- GaInO$_{4}$Zn (space group P2/m), pair made of a zinc monovacancy and hydrogen in an interstitial position, ordered-cation model, N↑ − N↓ equivalent to 1 μB at q = +2 and 0 μB at q = +1: r2SCAN + one-dimensional multiphonon theory with HSE06 coupling (remark: one charge would lose its carrier to a band; from an extrapolated curve; depends on where the coupling is taken; such values missed their lab check badly, and real capture can be far faster) hole capture cross section by direct multiphonon emission at 300 K for the defect in charge state +1 7.7e-24 cm²
- monoclinic HfO$_{2}$, hafnium monovacancy, net spin moment: 0 μB for charge -2, 1 μB for charge -3, metastable defect configuration for charge -2: HISS + one-dimensional multiphonon theory with HSE06 coupling (remark: one charge is never the lowest (negative U); a lower electronic state was found; the carrier changes its orbital on the way; one vibration describes it poorly; from an extrapolated curve; such values missed their lab check badly, and real capture can be far faster) electron trapping cross-section at 300 K, direct multiphonon mechanism, trap charge -2 before capture 8e-19 cm²
- alpha-Al2O3 (space group R-3c), Ru on Al's site, net spin 3 μB at charge +2 and 2 μB at charge +1: HSE06 + one-dimensional multiphonon theory (remark: depends on where the coupling is taken; such values missed their lab check badly, and real capture can be far faster) hole capture cross section by direct multiphonon emission at 300 K for the defect in charge state +1 5.7e-20 cm², hole capture cross section by direct multiphonon emission at 150 K for the defect in charge state +1 7.4e-21 cm², hole capture cross section by direct multiphonon emission at 450 K for the defect in charge state +1 1.5e-19 cm², hole trapping coefficient at 300 K via direct multiphonon emission, trap charge state +1 prior to capture 4.5e-13 cm³/s, apparent activation energy E$_{σ}$ for hole capture at charge +1, from the cross-section near 300 K 0.07 eV
- ZB InP, gallium-for-phosphorus substitution, total magnetic moment 2 μB for q = +2 and 3 μB for q = +1: DD-r2SCAN + one-dimensional multiphonon theory with HSE06 coupling (remark: one charge is never the lowest (negative U); the same atoms are lower as another defect; the spin is unsure; such values missed their lab check badly, and real capture can be far faster) hole capture cross section by direct multiphonon emission at 300 K for the defect in charge state +1 2.6e-16 cm²